Crystal & Symmetry & Case & Theory & Largest lasting moment of a d shell in the paramagnet [μB] & Largest instantaneous moment of a d shell [μB] & Mass enhancement of the quasiparticles \\
\hline
TiWPtAl$_3$ intermetallic & Amm2 & -2% uniaxial strain along [010] & PBEsol+DMFT & 0.086 & 1.602 & 1.079 \\
zirconium titanium telluride (Zr$_2$TiTe$_6$) & R-3 & - & PBEsol+DMFT & 0.104 & 1.526 & 1.070 \\
niobium tungsten oxide (NbWO$_4$) & P-42$_1$m & - & PBEsol+DMFT & 0.116 & 1.432 & 1.039 \\
MgMoCu$_2$ intermetallic & P4/mmm & - & PBEsol+DMFT & 0.132 & 1.780 & 1.088 \\